Compound  Space group  Method  σ_abs/V for a small spherical nanoparticle in water at λ = 400–700 nm [μm²/μm³]  σ_abs/V for a small spherical nanoparticle in water at λ = 700–1350 nm [μm²/μm³]
covellite copper monosulfide  P6_3/mmc  r2SCAN  11  24
Ca3Mg7Cu4  C2/m  r2SCAN  27  2.1
InRhMg  P4_2/mmc  r2SCAN  31  6.8
AlTi4Ge6Si  I-4m2  r2SCAN  9.2  3.6